Q: What does DD-PBE0 on HSE06 geometries give for the (Hf_Al + Vac_Al) complex in aluminum nitride (AlN) (charge 0, spin 1, about Cs symmetry, nucleus: Al with 4 N at 1.87 to 1.89 Å, 1.87 Å from the atom with the most spin, mean of 2 alike, the lower in isotropic coupling's size of 2 such) (remark: the isotropic part lacks core polarization)?
A: The ²⁷Al isotropic hyperfine coupling constant is -14.5 MHz and the axial part b of the aluminum-27 hyperfine interaction (A∥ = A_iso + 2b) is 0.60 MHz.